Compound; Symmetry; System; Functional; Remark; Result
C3H5NTe2; P-1; P = 2 GPa; HSE06+D3; -; cell volume per atom 13.2 A^3/atom
Mn5Co; P-62m; sheared by +3% between the [0001] and [11-20] axes; WC; -; computed band-gap energy 0.00 eV
Sc4SbS3; I4/mmm; -; PBEsol; -; cell volume per atom 19.1 A^3/atom
thortveitite (Sc2Si2O7); -; -; LDA; -; ΔHf -3.57 eV atom⁻¹
Br3F; Cmc21; P = 6 GPa; optPBE-vdW; -; cell volume per atom 22.3 A^3/atom
Na2BaBe2F8; R-3m; -; SG4; -; electron effective mass 0.56 mₑ
LiNb13O33; C2/m; sheared by +0.75% between the [100] and [010] axes; BEEF-vdW; doubtful: the cells may differ in a second way, such as a distortion that only some of them made, so their differences needn't come from the stated change; electron effective mass 0.88 mₑ
MgMn2PbO6; R3; -; HSE06; -; computed band-gap energy 0.00 eV